Simulation summary

Crystal & Case & Functional & Remark & Arrhenius activation energy referenced to the adsorbed state at 250 °C [eV] & lg(k/s⁻¹) for the reaction starting from the adsorbed state, 250 °C & log10 k$_r$ (reverse reaction, k$_r$ in s⁻¹) at 250 °C & E$_a$ for desorption of the gaseous product (Arrhenius, 250 °C) [eV] & log10 of the desorption rate constant of the gaseous product in s⁻¹ at 250 °C & log10 of the reaction probability per surface collision at 250 °C \\
\hline
amorphous SiO2 with 4.1 OH per nm² & reaction O-H* + TiCl4 → O-TiCl3* + HCl at a full inhibitor layer of acetic acid (bound by AcOH + OH* → C2H3O2* + H2O; 3.4 per nm²), less one molecule per cell,, 1.45 nm² cell, gas at 10 Pa & transition-state theory on rev-vdW-DF2//r²SCAN+rVV10 & not checked against measurements; one patch of a glass that a learned potential made; the slab has a lower form; with estimated vibrations & 0.90 & 4.4 & 6.7 & 0.36 & 11.7 & -5.9 \\